clean TiN(100), reaction [C3H4F3S]* + MoO2Cl2 → Cl* + [C3H4F3S]MoO2Cl at a full inhibitor layer of CF3C2H4SH (bound by CF3C2H4SH → C3H4SF3* + ½ H2; 5.6 per nm²), surface cell area 1.78 nm²
functional: rev-vdW-DF2//r2SCAN+rVV10
remark: not checked against measurements; other bonds change too
reaction energy (from the separated reactants to the separated products): 0.17 eV

non-crystalline HfO$_{2}$ with 6.7 surface OH groups per square nanometer, reaction O-H* + MoO2Cl2 → O-MoO2Cl* + HCl at a full inhibitor layer of bis(dimethylamino)dimethylsilane (bound by SiMe2(NMe2)2 + H* → SiC4H12N* + C2H7N; 1.7 per nm²), less one molecule per cell,, surface cell area 1.19 nm²
functional: optB88-vdW//r2SCAN+rVV10
remark: not checked against measurements; one patch of a glass that a learned potential made
reaction energy (from the separated reactants to the adsorbed products): -1.14 eV
reaction energy (from the separated reactants to the separated products): -0.57 eV